Computed values

* cubic Ni21B6Ge2 in Fm-3m: GGA-PBE heat of formation -0.28 eV per atom
* Pb5C3Ge2 in Imm2: LDA heat of formation 1.04 eV per atom
* rock-salt YN in Fm-3m: GGA-PBE heat of formation -1.73 eV per atom [measured: formation enthalpy -71.5 kcal/mol (fcc, 298 K)]
* GeTa4C4Sn in P3m1: GGA-PBEsol heat of formation 0.19 eV per atom
* rhombohedral InBN2 in R3m: MACE-MPA-0 (machine-learned potential) heat of formation 0.14 eV per atom
* tetragonal LaLuAl2O6 in I-42m: GGA-PBE heat of formation -3.28 eV per atom
* orthorhombic Sr2SbNbO6 in Pmm2: GGA-PBEsol heat of formation -2.35 eV per atom
* trigonal In6P3As2Sb in P3m1: MACE-MPA-0+D3(BJ) (machine-learned potential) heat of formation -0.13 eV per atom